Simulation summary

- elementary step Hf(NH3)I4* → Hf(NH2)I4* + H* at the Hf/N-terminated (100) surface of HfN: optB88-vdW//rev-vdW-DF2 (remark: this method puts whole depositions too far uphill) reaction energy at infinite separation of the adsorbed species -0.57 eV
- conversion of adsorbed RuCl2 and adsorbed hydrogen into adsorbed RuCl and adsorbed HCl on Al/Ru-terminated RuAl(110): RPBE//rev-vdW-DF2 (remark: this method puts whole depositions too far uphill) reaction energy at infinite separation of the adsorbed species 1.11 eV
- low-cristobalite SiO2(101) with 4.9 single silanol groups per square nanometre, reaction O-Ti(C5H5)(NMe2)2* + O3 → O-Ti(NMe2)2(C5H5O3)* (oxidant's insertion; following O-H* + TiCp(NMe2)3 → O-Ti(C5H5)(NMe2)2* + HNMe2; the grafted Ti is bonded to one O of the surface), lateral cell area of 1.63 nm²: r2SCAN+rVV10 (remark: not checked against measurements) product energy referenced to the separated reactants -1.01 eV, ΔE_rxn from the separated reactants to the product, at the most favourable site found -1.11 eV
- surface reaction BH3(ads) + F(ads) → BH2(ads) + HF(ads) on Ir(211) bearing 12.8 preadsorbed F per nm², lateral cell area: 1.09 nm²: rev-vdW-DF2 (remark: not checked against measurements; the layer rearranges into a higher form than its reference, and a lower one may exist; a bond is so stretched that an adsorbate may be little more than its pieces; an adsorbed state may be short-lived) reaction energy at infinite separation of the adsorbed species -0.61 eV
- cyclo[C(CH2CH3)CH2CH2CH2CH]_ads → cyclo[C(CH2CH3)CH2CH2CHCH]_ads + H_ads at the Co/Si-terminated CoSi2(110) surface: rev-vdW-DF2 (remark: not checked against measurements) reaction energy at infinite separation of the adsorbed species 0.36 eV
- the reaction SiHC(CH3)(NCH3)2* → Me-amd* + SiH* on Ni/Si-terminated NiSi(010) (axes b < a < c), Me-amd: N,N'-dimethylacetamidinate: optB88-vdW//rev-vdW-DF2 (remark: not checked against measurements) reaction energy at infinite separation of the adsorbed species -0.99 eV
- hydroxylated monoclinic HfO2(001), with 7.6 bridging OH per nm², reaction O-TaCl4* + H2O → O-TaCl3(OH)* + HCl (co-reactant's ligand exchange; following O-H* + TaCl5 → O-TaCl4* + HCl; the grafted Ta is bonded to two O of the surface), 1.06 nm² cell: rev-vdW-DF2//r2SCAN+rVV10 (remark: not checked against measurements; other bonds change too) energy of the separated products relative to the separated reactants 0.24 eV
- reaction H2O2* → 2 OH* on Rh(111) precovered with 2.5 Me-amd per nm², 1.57 nm² cell, Me-amd: N,N'-dimethylacetamidinate: optB88-vdW//rev-vdW-DF2 (remark: not checked against measurements) reaction energy at infinite separation of the adsorbed species -2.72 eV
- CH2CNHCH* → CH2CNHC* + H* on Ni(111): RPBE//rev-vdW-DF2 (remark: not checked against measurements) reaction energy at infinite separation of the adsorbed species 0.16 eV
- the reaction Al(N(CH3)2)2Cl* → Al(N(CH3)2)2* + Cl* on Al-terminated NiAl(100): r2SCAN+rVV10//rev-vdW-DF2 (remark: this method puts whole depositions too far uphill) reaction energy at infinite separation of the adsorbed species 0.15 eV
- Si(100)-(2×1), with one F on each dimer atom, etch step (*Si)2(*SiF)SiF → the surface without it + SiF2(g) (SiF2 leaving, with its neighbour's F; biaxially strained by +2%), 1.23 nm² cell: rev-vdW-DF2//r2SCAN+rVV10 (remark: not checked against measurements; for the first to leave a perfect terrace) reaction energy, products adsorbed (before desorption) 4.24 eV
- elementary step CH3CH2CH2* → CH3CHCH2* + H* on the Al/Cu-terminated θ-CuAl2(101) surface: r2SCAN+rVV10//rev-vdW-DF2 (remark: not checked against measurements) reaction energy at infinite separation of the adsorbed species 0.69 eV
- reaction Ti(CH3)2Cp2* + H* → Ti(CH3)2(Cp)* + CpH* on N/Ti-terminated TiN(100): RPBE//rev-vdW-DF2 (remark: this method puts whole depositions too far uphill) reaction energy at infinite separation of the adsorbed species 0.05 eV
- reaction Sc(Me-amd)Cp2* → Sc(Me-amd)(Cp)* + (Cp)* on Sc/Si-terminated ScSi(010) (axes c < a < b), Me-amd: N,N'-dimethylacetamidinate: rev-vdW-DF2 (remark: this method puts whole depositions too far uphill; an adsorbate's ring lies on the surface, and has nearly left its metal) reaction energy at infinite separation of the adsorbed species -0.71 eV
- otherwise H-saturated Si(110), reaction Cl* + H* → HCl(g) (recombinative desorption) at two top atoms that face each other across a trough (Si-Cl and Ge-H), lateral cell area of 1.25 nm²: HSE06-D3(BJ)//r2SCAN+rVV10 (remark: not checked against measurements) energy change of reaction, final state = separated products 2.87 eV, energy change of reaction up to the adsorbed products 2.61 eV, product desorption energy 0.26 eV
- amorphous-phase Al3O3N, reaction Al-N + H2 → Al-H + H-N of one molecule with one Al-N bond, one site selected for low TS energy, d(Al–N) = 2.04 Å, attacked Al with 1 O and 3 N neighbors, leaving N with 4 Al, ∠Al–N–Al = 107°, 110°, 112° from the attacked bond: r2SCAN on r2SCAN+rVV10 geometries (remark: the same calculation in r2SCAN+rVV10 missed its lab check on reaction energies; a learned potential made the glass; the search is unsure in glasses with a metal) ΔEr with respect to the isolated gas molecule and the empty glass host (exothermic if < 0) 0.40 eV
- dimerized diamond(100)-(2×1) surface with a full monolayer of H, one per dimer atom, etch step Cl2(g) → 2 Cl (near the surface, with no covalent bond to it), with none of the surface's bonds parted (the first reaction of Cl2 near the C-C dimer bond of (*C)2(*CH)CH), A = 1.01 nm² per surface cell: rev-vdW-DF2//r2SCAN+rVV10 (remark: not checked against measurements; its electronic state is in doubt) energy of reaction, separated reactants to product 1.07 eV
- decomposition of SiHCl3* to SiHCl2* + Cl* over silicon-terminated C54 TiSi2(111) with additional preadsorbed silicon (8.8 atoms/nm²), lateral cell area: 1.36 nm²: r2SCAN+rVV10//rev-vdW-DF2 (remark: not checked against measurements) reaction energy at infinite separation of the adsorbed species -0.57 eV
- SiH2F* scission to SiH2* + F* on Si-terminated ZrSi2 (021) (axis convention c < a < b): rev-vdW-DF2 (remark: not checked against measurements) reaction energy at infinite separation of the adsorbed species -0.16 eV
- amorphous CaMgSi2O6, reaction Si-O + NH3 → Si-NH2 + H-O of one molecule with one Si-O bond, at one 1.7 Å bond picked for a low transition state, with the attacked Si bonded to 5 O, and the leaving O to 2 Si at an angle of 126° to the bond: rev-vdW-DF2 on r2SCAN+rVV10 geometries (remark: the same calculation in r2SCAN+rVV10 missed its lab check on reaction energies; a learned potential made the glass; other bonds change too; the search is unsure in glasses with a metal) ΔEr with respect to the isolated gas molecule and the empty glass host (exothermic if < 0) 0.06 eV
- SiH3–H bond-breaking step SiH4* → SiH3* + H* on Ni-terminated δ-Ni2Si(100) (b < a < c) with 5.7 Cl nm⁻² preadsorbed, lateral cell area: 1.05 nm²: RPBE//rev-vdW-DF2 (remark: not checked against measurements) reaction energy at infinite separation of the adsorbed species -0.09 eV
- clean (110) surface of GaSb, etch step (*Sb)2(*SbH)GaBr → the surface without it + GaBr(g) (GaBr leaving; once the site has reacted with 1 HBr), A = 1.58 nm² per surface cell: RPBE//r2SCAN+rVV10 (remark: not checked against measurements) reaction energy with the separated products as the final state 0.97 eV, E_des of the gaseous product 0.45 eV
- the reaction Mo((CH3)3CN)(N(CH3)2)2* → Mo(N(CH3)2)2* + (CH3)3CN* on Mo/Si-terminated tetragonal MoSi2(110): rev-vdW-DF2 (remark: this method puts whole depositions too far uphill) reaction energy at infinite separation of the adsorbed species -0.57 eV
- bare InAs(110) slab, etch step *AsH + HF(g) → F (on 1 In) + *AsH-H (HF splitting its H-F bond; once the site has reacted with 1 HF), 1.57 nm² slab model: HSE06-D3(BJ)//r2SCAN+rVV10 (remark: not checked against measurements; the product is barely a minimum) relative energy of the product (separated reactants = 0) 0.20 eV